Calculated properties

We ran r²SCAN+rVV10 on the reaction Ru(EtCp)(dmpd) → C14H19Ru* + H* (by C-H scission; Ru(EtCp)(dmpd) = (2,4-dimethylpentadienyl)(ethylcyclopentadienyl)ruthenium) at a full inhibitor layer of trimethoxy(propyl)silane (bound by Si(nPr)(OMe)3 → SiC6H15O3* + ½ H2; 1.9 per nm²) on bare Ru(0001) (1.57 nm² cell) (remark: not checked against measurements; an unconfirmed saddle) and found that its transition-state energy referenced to the reactants at infinite separation is 1.17 eV, its transition-state energy relative to the adsorbed state is 1.93 eV and its shift of the transition-state energy by the inhibitor, inhibited less uninhibited surface, each at its best site is 2.82 eV.
We ran optB88-vdW//r²SCAN+rVV10 on the reaction HfCp2Cl2 → Hf(C5H5)2Cl* + Cl* (HfCp2Cl2 = dichlorobis(cyclopentadienyl)hafnium) at a full inhibitor layer of acetic acid (bound by AcOH → C2H3O2* + ½ H2; 7.4 per nm²), less one molecule per cell, on bare tungsten(110) (1.48 nm² cell) (remark: not checked against measurements; from a constrained structure, not a true saddle; the inhibitors move aside, over an unknown barrier) and found that its transition-state energy referenced to the reactants at infinite separation is 1.39 eV and its transition-state energy relative to the adsorbed state is 1.95 eV.
When the reaction O-H* + Hf(NEtMe)4 → O-Hf(NEtMe)3* + HNEtMe (Hf(NEtMe)4 = tetrakis(ethylmethylamido)hafnium) at a full inhibitor layer of bis(dimethylamino)dimethylsilane (bound by SiMe2(NMe2)2 + H* → SiC4H12N* + C2H7N; 2.1 per nm²), less one molecule per cell, on non-crystalline SiO2 with 4.1 surface OH groups per square nanometer (1.45 nm² cell) is calculated with HSE06-D3(BJ)//r²SCAN+rVV10 (remark: not checked against measurements; one patch of a glass that a learned potential made; the reference layer relaxed to a lower form; the slab has a lower form), the transition-state energy referenced to the reactants at infinite separation is -0.71 eV, the transition-state energy relative to the adsorbed state is 0.30 eV, the reaction energy to the adsorbed products, relative to the separated reactants is -1.97 eV and the net reaction energy with reactants and products at infinite separation is -1.58 eV.
We ran optB88-vdW//r²SCAN+rVV10 on the reaction [C5H7O2]* + RuCpEt(CO)2 → [C5H7O2]Ru(C5H5)Et(CO)* + CO (RuCpEt(CO)2 = dicarbonyl(cyclopentadienyl)(ethyl)ruthenium) at a full inhibitor layer of acetylacetone (enol) (bound by Hacac + NH2* → C5H7O2* + NH3; 3.4 per nm²) on amorphous Si3N4 surface with 4.3 NH2 nm⁻² and 4.3 NH nm⁻² (1.16 nm² cell) (remark: not checked against measurements; an unconfirmed saddle; its edge-sharing tetrahedra may be unusually reactive; one patch of a glass that a learned potential made; the slab has a lower form) and found that its transition-state energy referenced to the reactants at infinite separation is 1.30 eV and its transition-state energy relative to the adsorbed state is 2.13 eV.